First-principles data

Task: estimate the scalar-relativistic Hartree-Fock result for the Ag + Hg system (two neutral atoms in free space) (b = 0 trajectory on the lowest electronic state found, as a function of relative translational energy) (remark: not checked against measurements).
Answer: r_min(E = 1000 eV) 0.755 Å and r_min(E = 3000 eV) 0.555 Å

Task: estimate the scalar-relativistic PBE0 result for a neutral Fe atom interacting with a second neutral Fe atom in vacuum (b = 0 trajectory on the lowest electronic state found, as a function of relative translational energy) (remark: not checked against measurements).
Answer: r_min(E = 1000 eV) 0.514 Å and r_min(E = 3000 eV) 0.3597 Å

Q: What does scalar-relativistic Hartree-Fock give for the Nb + Re system (two neutral atoms in free space) (b = 0 trajectory on the lowest electronic state found, as a function of relative translational energy) (remark: not checked against measurements)?
A: The r_min(E = 300 eV) is 0.943 Å, the r_min(E = 1000 eV) is 0.711 Å and the r_min(E = 3000 eV) is 0.523 Å.

Task: estimate the scalar-relativistic PBE0 result for the Rh + Te system (two neutral atoms in free space) (b = 0 trajectory on the lowest electronic state found, as a function of relative translational energy) (remark: not checked against measurements).
Answer: r_min(E = 1 eV) 1.908 Å, r_min(E = 3 eV) 1.835 Å, r_min(E = 10 eV) 1.679 Å, r_min(E = 30 eV) 1.478 Å, r_min(E = 100 eV) 1.220 Å and r_min(E = 300 eV) 0.969 Å

Q: What does scalar-relativistic Hartree-Fock give for the Lu + Hf system (two neutral atoms in free space) (b = 0 trajectory on the lowest electronic state found, as a function of relative translational energy) (remark: not checked against measurements)?
A: The r_min(E = 300 eV) is 0.971 Å, the r_min(E = 1000 eV) is 0.746 Å and the r_min(E = 3000 eV) is 0.569 Å.

Task: estimate the scalar-relativistic r2SCAN result for the Hf + W system (two neutral atoms in free space) (b = 0 trajectory on the lowest electronic state found, as a function of relative translational energy) (remark: not checked against measurements).
Answer: r_min(E = 300 eV) 0.969 Å, r_min(E = 1000 eV) 0.751 Å and r_min(E = 3000 eV) 0.573 Å

Task: estimate the scalar-relativistic ωB97M-V result for the H + Cu system (two neutral atoms in free space) (b = 0 trajectory on the lowest electronic state found, as a function of relative translational energy) (remark: not checked against measurements).
Answer: r_min(E = 1 eV) 0.978 Å, r_min(E = 3 eV) 0.910 Å, r_min(E = 10 eV) 0.771 Å, r_min(E = 30 eV) 0.600 Å, r_min(E = 100 eV) 0.4183 Å and r_min(E = 300 eV) 0.2813 Å

Q: What does scalar-relativistic ωB97M-V give for the K + Tl system (two neutral atoms in free space) (b = 0 trajectory on the lowest electronic state found, as a function of relative translational energy) (remark: not checked against measurements; lacks spin-orbit coupling, which matters here)?
A: The r_min(E = 1 eV) is 2.441 Å, the r_min(E = 3 eV) is 2.154 Å, the r_min(E = 10 eV) is 1.803 Å, the r_min(E = 30 eV) is 1.480 Å and the r_min(E = 100 eV) is 1.148 Å.

Q: What does scalar-relativistic LDA give for the As + Rb system (two neutral atoms in free space) (b = 0 trajectory on the lowest electronic state found, as a function of relative translational energy) (remark: not checked against measurements)?
A: The r_min(E = 1 eV) is 2.135 Å, the r_min(E = 3 eV) is 1.929 Å, the r_min(E = 10 eV) is 1.663 Å, the r_min(E = 30 eV) is 1.399 Å, the r_min(E = 100 eV) is 1.103 Å and the r_min(E = 300 eV) is 0.841 Å.

Q: What does scalar-relativistic ωB97M-V give for the Mn + Re system (two neutral atoms in free space) (b = 0 trajectory on the lowest electronic state found, as a function of relative translational energy) (remark: not checked against measurements; lacks spin-orbit coupling, which matters here)?
A: The r_min(E = 1 eV) is 2.076 Å, the r_min(E = 3 eV) is 1.765 Å, the r_min(E = 10 eV) is 1.467 Å, the r_min(E = 30 eV) is 1.269 Å and the r_min(E = 100 eV) is 1.047 Å.

Task: estimate the scalar-relativistic MP2 result for the Nb + Bi system (two neutral atoms in free space) (b = 0 trajectory on the lowest electronic state found, as a function of relative translational energy) (remark: not checked against measurements; lacks spin-orbit coupling, which matters here; less sure, as one determinant describes the pair poorly).
Answer: r_min(E = 30 eV) 1.572 Å

Task: estimate the scalar-relativistic r2SCAN result for the Ga + Mo system (two neutral atoms in free space) (b = 0 trajectory on the lowest electronic state found, as a function of relative translational energy) (remark: not checked against measurements).
Answer: r_min(E = 1000 eV) 0.613 Å and r_min(E = 3000 eV) 0.4371 Å